First-principles data

Within PBEsol, ordered Sr0.25Ca0.75ZnO2 [Pm] is found to have an enthalpy of mixing ΔH_mix from the Pnma end members SrZnO2 and CaZnO2 of 9.961 meV per atom.